Computed values

one Ti adatom on free-standing monolayer 1H-MoS₂ with a 21.8° pentagon/heptagon tilt grain boundary (Mo-Mo bonded) by r²SCAN+rVV10 (remark: not checked against measurements; assumes that the spin changes freely; leaving the opening costs more) → barrier to pass through the sheet from where it lands 1.13 eV
amorphous In-Ga-Zn oxide (In:Ga:Zn = 3:1:1), O atom (bonded to 3 In and 1 Zn; 3.76 Å from the defect) at interstitial H (charge +1; as a hydroxyl; nearest metals Zn at 2.5 Å, In at 2.7 Å, Zn at 2.7 Å, In at 2.8 Å and Zn at 2.8 Å) by HSE06 on r²SCAN geometries (remark: such values missed their lab check; a learned potential made the glass; the sign means little, as η is near 1) → quadrupole coupling C_Q of ¹⁷O 2.69 MHz
a 5-layer stack of GaS in AbbA BccB CaaC AbbA BccB stacking, sites lettered from the bottom, anions in capitals by HSE06 on r²SCAN+rVV10 geometries (remark: not checked against measurements) → conduction band minimum relative to the vacuum above (at M) -3.745 eV, share of the conduction band minimum on layer 1 from the bottom 9 %, share of the conduction band minimum on layer 2 from the bottom 28 %, share of the conduction band minimum on layer 3 from the bottom 34 %, share of the conduction band minimum on layer 4 from the bottom 22 %, share of the conduction band minimum on layer 5 from the bottom 7 %
the reaction Ni(Me-amd)2* + H* → Ni(Me-amd)* + HMe-amd* on Ni-terminated δ-Ni2Si(100) (axes b < a < c), HMe-amd: N,N'-dimethylacetamidine, Me-amd: N,N'-dimethylacetamidinate by harmonic transition-state theory on rev-vdW-DF2 (remark: this method missed its lab check on barriers; the saddle is only one stage's, and another may be higher; the barrier may be far too high, as the path may not begin at the reactant's lowest pose; DFT didn't follow the whole path) → log10 of the forward rate constant in s⁻¹ (200 °C, per site at unit coverages) 4.0, log10 of the forward rate constant in s⁻¹ (300 °C, per site at unit coverages) 5.6, log10 of the forward rate constant in s⁻¹ (400 °C, per site at unit coverages) 6.8, log10 of the backward rate constant in s⁻¹ (300 °C, per site at unit coverages) 3.7